DFT results

rhombohedral Rb2PbSe2O8 in R-3m by r2SCAN meta-GGA => harmonic average of the effective mass of holes over crystal directions 2.787 m_e
Lu2Sc2N2O3 in Cm by r²SCAN+D3(BJ)-ATM (remark: doubtful) => harmonic average of the effective mass of holes over crystal directions 2.790 m_e
tetragonal CsRb3Te2 in P-4m2 by rMS-RPBEl => harmonic average of the effective mass of holes over crystal directions 2.759 m_e
Pb2CdS2Se in P3m1 by rev-vdW-DF2 => harmonic average of the effective mass of holes over crystal directions 0.417 m_e
orthorhombic Ba4AsCl5 in Immm by r2SCAN meta-GGA (remark: doubtful) => harmonic average of the effective mass of holes over crystal directions 2.749 m_e
rhombohedral BiInSb2Se6 in R3m by r²SCAN+D4 => harmonic average of the effective mass of holes over crystal directions 0.591 m_e
monoclinic Cs2TeSOF4 in Cm by HSE06 hybrid DFT (remark: doubtful) => harmonic average of the effective mass of holes over crystal directions 4.245 m_e
monoclinic InAl2Se3 in C2/m by DFT-LDA => harmonic average of the effective mass of holes over crystal directions 0.805 m_e
FrMnBr3 in P63/mmc by MGGAC (remark: not the ground state; doubtful) => harmonic average of the effective mass of holes over crystal directions 1.555 m_e
tetragonal Al3P2As in I-4m2 by r2SCAN meta-GGA => harmonic average of the effective mass of holes over crystal directions 0.332 m_e
monoclinic Al5NAsP2Sb in Cm by mTASK (remark: doubtful: the gap is so narrow that the bands may be inverted) => harmonic average of the effective mass of holes over crystal directions 0.289 m_e
rhombohedral Zn5S3Te2 in R3m by r2SCAN meta-GGA => harmonic average of the effective mass of holes over crystal directions 0.308 m_e
monoclinic CuAlTe2 in Pm by MS1 => harmonic average of the effective mass of holes over crystal directions 0.333 m_e
rhombohedral MgHg2Zn2Te5 in R3m by r²SCAN+D3(BJ)-ATM => harmonic average of the effective mass of holes over crystal directions 0.154 m_e
tetragonal Rb2MnI4 in I4/mmm by LMBJ => harmonic average of the effective mass of holes over crystal directions 1.631 m_e, maximum site-projected spin moment 4.318 Bohr magnetons
monoclinic Cs2RbNbSe3Te in Cm by r2SCAN meta-GGA (remark: doubtful) => harmonic average of the effective mass of holes over crystal directions 2.065 m_e